Computed values

r2SCAN+U gives Cd1 Mg6 O12 V2 (No. 141) a formation energy of -2.64 eV per atom.